compound; space group; case; theory; result; measured
Li₂CuPb; No. 216; -; DFT (PBEsol); "C44 47.98 GPa; polycrystalline Poisson's ratio ν (Hill average) 0.265; polycrystalline longitudinal elastic wave velocity vl 3.468 km s⁻¹; polycrystalline transverse sound velocity 1.961 km s⁻¹; ΘD (elastic) 257.6 K"; -
LiBSnO₄; No. 82; -; PET-OMat-S (machine-learned potential); "C44 47.54 GPa; polycrystalline Poisson's ratio ν (Hill average) 0.272; polycrystalline longitudinal elastic wave velocity vl 5.659 km s⁻¹; polycrystalline transverse sound velocity 3.168 km s⁻¹; ΘD (elastic) 464.9 K"; -
BaTiF6; R-3m; on the lattice of BaGeF6; PET-OMAD-S (machine-learned potential); "C44 18.31 GPa; polycrystalline Poisson's ratio ν (Hill average) 0.309; polycrystalline longitudinal elastic wave velocity vl 4.705 km s⁻¹; polycrystalline transverse sound velocity 2.474 km s⁻¹; ΘD (elastic) 343.4 K"; -
Hg₂ZnS₃; No. 156; -; Stillinger-Weber (force field); "C44 23.48 GPa; polycrystalline Poisson's ratio ν (Hill average) 0.350; polycrystalline longitudinal elastic wave velocity vl 4.198 km s⁻¹; polycrystalline transverse sound velocity 2.019 km s⁻¹; ΘD (elastic) 236.9 K"; -
Ga₂NP; No. 115; -; PET-OMAD-S (machine-learned potential); "C44 79.04 GPa; polycrystalline Poisson's ratio ν (Hill average) 0.261; theoretical Vickers hardness (Hv, empirical model) 9.803 GPa; polycrystalline longitudinal elastic wave velocity vl 6.346 km s⁻¹; polycrystalline transverse sound velocity 3.608 km s⁻¹; ΘD (elastic) 480.5 K"; -
ZrNi₂Si₂; No. 139; -; PET-OMAD-S (machine-learned potential); "C44 89.98 GPa; polycrystalline Poisson's ratio ν (Hill average) 0.323; polycrystalline longitudinal elastic wave velocity vl 6.259 km s⁻¹; polycrystalline transverse sound velocity 3.198 km s⁻¹; ΘD (elastic) 448.8 K"; -
HfZrCO; No. 156; -; SevenNet-l3i5 (machine-learned potential); "C44 41.34 GPa; polycrystalline Poisson's ratio ν (Hill average) 0.362; polycrystalline longitudinal elastic wave velocity vl 5.491 km s⁻¹; polycrystalline transverse sound velocity 2.555 km s⁻¹; ΘD (elastic) 366.7 K"; -
Ca2AsBr; R-3m; -; PET-OMAD-S (machine-learned potential); "C44 17.39 GPa; polycrystalline Poisson's ratio ν (Hill average) 0.235; polycrystalline longitudinal elastic wave velocity vl 4.036 km s⁻¹; polycrystalline transverse sound velocity 2.374 km s⁻¹; ΘD (elastic) 260.0 K"; -
Sn₂GeSi; No. 115; uniaxial [001] strain of +2%; DFT (PBEsol); "C44 39.59 GPa; strain energy 2.180 meV/atom; polycrystalline Poisson's ratio ν (Hill average) 0.251; polycrystalline longitudinal elastic wave velocity vl 4.401 km s⁻¹; polycrystalline transverse sound velocity 2.537 km s⁻¹; ΘD (elastic) 276.4 K"; -
NbRuNiSi2; I-4m2; -; PET-OMAD-S (machine-learned potential); "C44 63.56 GPa; polycrystalline Poisson's ratio ν (Hill average) 0.345; polycrystalline longitudinal elastic wave velocity vl 6.292 km s⁻¹; polycrystalline transverse sound velocity 3.062 km s⁻¹; ΘD (elastic) 428.6 K"; -
YAu2Sn; Fm-3m; -; DFT (PBEsol); "C44 38.50 GPa; polycrystalline Poisson's ratio ν (Hill average) 0.417"; -
K (potassium); No. 229; -; DFT (PBEsol); "C44 2.91 GPa; polycrystalline Poisson's ratio ν (Hill average) 0.344"; C44 = 1.88 GPa (bcc, single crystal, 295 K, adiabatic), Poisson's ratio = 0.35 (bcc, 298 K, annealed)